| Crystal | Symmetry | Functional | me* [m₀] |
|---|---|---|---|
| orthorhombic AgC2N3 | Cmcm | r2SCAN+D3(BJ) | 0.42 |